Calculated properties

V_O filled by two H in amorphous In-Ga-Zn-O, In:Ga:Zn = 3:1:1, 8 sampled sites that can trap electrons, Fermi level at the conduction band minimum
functional: DD-PBE0
remark: a learned potential made the glass; not checked against measurements
percentage of sites whose stable charge state is +2: 100 %

V_O filled by two H in amorphous In-Zn-O, In:Zn = 1:5, 6 sampled sites that can trap electrons, Fermi level at the conduction band minimum
functional: r2SCAN
remark: a learned potential made the glass; not checked against measurements
percentage of sites whose stable charge state is +2: 100 %

oxygen vacancy occupied by two hydrogen atoms in low-density amorphous InGaZnO4 (5.24 g/cm³), 8 sampled sites that can trap electrons, Fermi level at the conduction band minimum
functional: r2SCAN
remark: a learned potential made the glass; not checked against measurements
percentage of sites whose stable charge state is +2: 100 %

oxygen vacancy in amorphous mixed In–Ga oxide, metal ratio In:Ga = 3:1, 28 sampled sites that can trap electrons, Fermi level at the conduction band minimum
functional: HISS
remark: a learned potential made the glass; not checked against measurements
percentage of sites whose stable charge state is +2: 68 %
percentage of sites whose stable charge state is 0: 32 %

an O vacancy holding two H in amorphous In-Ga-Zn oxide (In:Ga:Zn = 10:1:1), 7 sampled sites that can trap electrons, Fermi level at the conduction band minimum
functional: HSE06 (relaxed in HSE06)
remark: a learned potential made the glass; not checked against measurements
percentage of sites whose stable charge state is +2: 100 %

V_O filled by two H in amorphous In-Ga-Zn-O, In:Ga:Zn = 1:3:6, 8 sampled sites that can trap electrons, Fermi level at the conduction band minimum
functional: r2SCAN
remark: a learned potential made the glass; not checked against measurements
percentage of sites whose stable charge state is +2: 100 %

V_O filled by two H in amorphous In-Ga-Zn-O, In:Ga:Zn = 5:1:3, 6 sampled sites that can trap electrons, Fermi level at the conduction band minimum
functional: HSE06
remark: a learned potential made the glass; not checked against measurements
percentage of sites whose stable charge state is +2: 100 %

V_O filled by two H in amorphous In-Ga-Zn-O, In:Ga:Zn = 3:2:1, 8 sampled sites that can trap electrons, Fermi level at the conduction band minimum
functional: HSE06
remark: a learned potential made the glass; not checked against measurements
percentage of sites whose stable charge state is +2: 100 %

V_O filled by two H in amorphous In-Ga-Zn-O, In:Ga:Zn = 4:2:3, 6 sampled sites that can trap electrons, Fermi level at the conduction band minimum
functional: HSE06 (relaxed in HSE06)
remark: a learned potential made the glass; not checked against measurements
percentage of sites whose stable charge state is +2: 100 %

V_O filled by two H in amorphous In-Ga-O, In:Ga = 1:5, 8 sampled sites that can trap electrons, Fermi level at the conduction band minimum
functional: r2SCAN
remark: a learned potential made the glass; not checked against measurements
percentage of sites whose stable charge state is +2: 75 %
percentage of sites whose stable charge state is 0: 25 %

V_O defect in amorphous In-Ga-Zn oxide, In/Ga/Zn = 2/1/1, 32 sampled sites that can trap electrons, Fermi level at the conduction band minimum
functional: r2SCAN
remark: a learned potential made the glass; not checked against measurements
percentage of sites whose stable charge state is +2: 94 %
percentage of sites whose stable charge state is 0: 6 %

O vacancy holding two H in amorphous In2O3, 7 sampled sites that can trap electrons, Fermi level at the conduction band minimum
functional: HISS
remark: a learned potential made the glass; not checked against measurements
percentage of sites whose stable charge state is +2: 100 %

oxygen vacancy in amorphous mixed In–Zn oxide, metal ratio In:Zn = 1:3, 27 sampled sites that can trap electrons, Fermi level at the conduction band minimum
functional: r2SCAN
remark: a learned potential made the glass; not checked against measurements
percentage of sites whose stable charge state is +2: 100 %

an O vacancy holding two H in amorphous In-Ga-Zn oxide (In:Ga:Zn = 1:4:1), 8 sampled sites that can trap electrons, Fermi level at the conduction band minimum
functional: r2SCAN
remark: a learned potential made the glass; not checked against measurements
percentage of sites whose stable charge state is +2: 88 %
percentage of sites whose stable charge state is 0: 12 %

oxygen vacancy in amorphous mixed In–Ga oxide, metal ratio In:Ga = 1:2, 32 sampled sites that can trap electrons, Fermi level at the conduction band minimum
functional: r2SCAN
remark: a learned potential made the glass; not checked against measurements
percentage of sites whose stable charge state is +2: 66 %
percentage of sites whose stable charge state is 0: 34 %

an O vacancy in amorphous In-Ga oxide (In:Ga = 1:1), 32 sampled sites that can trap electrons, Fermi level at the conduction band minimum
functional: r2SCAN
remark: a learned potential made the glass; not checked against measurements
percentage of sites whose stable charge state is +2: 88 %
percentage of sites whose stable charge state is 0: 12 %